{"compound": "Ta2Ru3Pt2", "space_group": "C2/m", "method": "r2SCAN", "electrons per atom (filled shells, Ta 5d)": 3.8, "band centre from the Fermi level (filled shells, Ta 5d) [eV]": -3.02, "electrons per atom (filled shells, Ru 4d)": 7.2, "band centre from the Fermi level (filled shells, Ru 4d) [eV]": -2.76, "electrons per atom (filled shells, Pt 5d)": 8.8, "band centre from the Fermi level (filled shells, Pt 5d) [eV]": -4.03}
{"compound": "rhombohedral Sr2Cu2Zn15", "space_group": "R-3m", "method": "r2SCAN", "absorption of a small sphere in water (400 to 700 nm) [μm²/μm³]": 13, "absorption of a small sphere in water (700 to 1350 nm) [μm²/μm³]": 3.2}
{"compound": "orthorhombic Nb12In3Sb", "space_group": "Pmmm", "method": "r2SCAN", "net magnetic moment [μB/atom]": 0.11}
{"compound": "tetragonal YTaPd6", "space_group": "P4/mmm", "method": "r2SCAN", "resistivity times mean free path along worst axis [×10⁻¹⁶ Ω m²]": 65.5}
{"compound": "dittmarite-type NH4MnPO4·H2O", "method": "r²SCAN+U+rVV10", "computed least direct gap [eV]": 3.83}
{"compound": "tetragonal LiY5S8", "space_group": "I-4", "method": "r2SCAN", "hole mass (in the ab plane) [m_e]": 0.82, "hole mass (along c) [m_e]": 3.4}
{"compound": "orthorhombic SrAg5In7", "space_group": "Imm2", "method": "r2SCAN", "electrons per atom (filled shells, Ag 4d)": 9.8, "band centre from the Fermi level (filled shells, Ag 4d) [eV]": -5.31, "electrons per atom (filled shells, In 5s)": 1.3, "band centre from the Fermi level (filled shells, In 5s) [eV]": -5.49, "electrons per atom (filled shells, In 5p)": 2.3, "band centre from the Fermi level (filled shells, In 5p) [eV]": -3.29}
{"compound": "trigonal Ac3PaP2N8", "space_group": "P-3m1", "method": "r2SCAN", "volume [Å³/atom]": 15.0}
{"compound": "monoclinic YRuO4", "space_group": "P2_1/c", "method": "r2SCAN", "hole mass (at 3° from c) [m_e]": 4.1, "hole mass (along b) [m_e]": 4.4, "hole mass (at 3° from the normal to the bc plane) [m_e]": 12}
{"compound": "RbAgHfS3", "space_group": "P21/m", "method": "HSE06", "computed least direct gap [eV]": 1.90, "computed band gap with spin-orbit coupling [eV]": 1.84, "computed least direct gap with spin-orbit coupling [eV]": 1.90}
{"compound": "monoclinic Pd4Pt3Zn", "space_group": "C2/m", "method": "r2SCAN", "mean Bader charge (Pd) [e]": 0.02, "mean Bader charge (Pt) [e]": -0.23, "mean Bader charge (Zn) [e]": 0.64}
{"compound": "CeInCl4", "space_group": "C2/c", "method": "r²SCAN+U", "electrons per atom (filled shells, Ce 5d)": 1.5, "electrons per atom (filled shells, Ce 4f)": 1.2, "band centre from the valence band top (filled shells, Ce 4f) [eV]": -0.16, "electrons per atom (filled shells, In 5s)": 1.9, "band centre from the valence band top (filled shells, In 5s) [eV]": -2.10, "electrons per atom (filled shells, In 5p)": 0.7}
{"compound": "tetragonal Ca5AuPb4", "space_group": "P4/mmm", "method": "r2SCAN", "mean Bader charge (Ca) [e]": 1.34, "mean Bader charge (Au) [e]": -1.46, "mean Bader charge (Pb) [e]": -1.31}
{"compound": "triclinic C13H8AgF3N4O3S2", "space_group": "P-1", "method": "HSE06", "computed least direct gap [eV]": 2.83, "computed band gap with spin-orbit coupling [eV]": 2.81}
{"compound": "orthorhombic PbIn2Te2Se2", "space_group": "Cccm", "method": "r²SCAN+rVV10", "nearest neighbours (In–Se) [Å]": 2.58, "nearest neighbours (In–Te) [Å]": 2.81, "nearest neighbours (Pb–Se) [Å]": 3.33}
{"compound": "triclinic C19H14N2", "space_group": "P-1", "method": "r²SCAN+rVV10", "mean Bader basin volume (C) [Å³]": 10.7, "mean Bader basin volume (H) [Å³]": 6.4, "mean Bader basin volume (N) [Å³]": 19.5}
{"compound": "Gd3AcV4O16", "space_group": "C222", "method": "r2SCAN", "other spins edge below the valence band top [eV]": 0.01, "other spins edge above the conduction band bottom [eV]": 0.04}
{"compound": "tetragonal MnCu4Au5", "space_group": "P4/mmm", "method": "r2SCAN", "density [g/cm³]": 14.4}
{"compound": "NaAg2RhCl8", "space_group": "P-1", "method": "r²SCAN+rVV10", "mean electron effective mass [m_e]": 5.30}
{"compound": "tetragonal Sr2NiZn4Ga3", "space_group": "P-4m2", "method": "r2SCAN", "volume [Å³/atom]": 19.5}
{"compound": "tetragonal Nb5Mo4Pt", "space_group": "P4/mmm", "method": "r2SCAN", "colour CIELAB (L*)": 82, "colour CIELAB (a*)": 2, "colour CIELAB (b*)": 4, "colour CIELAB (C*)": 5}
{"compound": "orthorhombic BaYAuSi3", "space_group": "Fmmm", "method": "r2SCAN", "interband ε2 (0.5 eV)": 23, "interband ε2 (0.75 eV)": 16, "interband ε2 (1 eV)": 15, "interband ε2 (1.25 eV)": 16, "interband ε2 (1.5 eV)": 14, "interband ε2 (2 eV)": 19}
{"compound": "monoclinic BaLa4Mn5O15", "space_group": "C2/m", "method": "r²SCAN+U", "states at the Fermi level per eV per atom of its element (Ba 5d)": 0.002, "states at the Fermi level per eV per atom of its element (La 5d)": 0.002, "states at the Fermi level per eV per atom of its element (La 4f)": 0.001, "states at the Fermi level per eV per atom of its element (Mn 3d)": 0.21, "states at the Fermi level per eV per atom of its element (O 2p)": 0.053}
{"compound": "Li2SrNpBr8", "space_group": "P-1", "method": "r²SCAN+U", "other spins edge below the valence band top [eV]": 0.00, "other spins edge above the conduction band bottom [eV]": 0.81}